According to TASK, Sr₂MgS₃ (P3̄m1) has a computed smallest direct gap of 4.661 eV.
At the DFT (LDA) level, PuGa (P4/mmm) (remark: not the ground state) shows a mean atomic volume of 18.6 Å³ per atom.
According to DD-PBE0, HfSiO4 (Cmmm) has a computed smallest direct gap of 4.143 eV.
According to DFT-PBEsol, RbGeCl₃ (R3̄) has a bulk modulus of 8 GPa.
According to DFT-HSE06, In₃AsSb₂ (Cm) (-0.8% uniaxial strain along [010]) has a computed band gap Eg of 0.00 eV.
At the DFT-HSE06 level, HgMg4S5 (I-4) (+4.5% uniaxial strain along [110]) shows a computed smallest direct gap of 3.317 eV, a mh* (harmonic average over directions) of 0.694 m0, an E_strained − E_unstrained of 6.665 meV atom⁻¹ and a σ_uniaxial (tensile > 0) of 2.131 GPa.
According to DFT (LDA), Ga₄AlP₅ (R3m) (+2.4% biaxial strain in the (0001) plane) has a CBM effective mass of 0.18 m0.
At the DFT-r2SCAN level, Au₂InSn₂ (P6₃/mmc) shows a mean atomic volume of 23.9 Å³ per atom.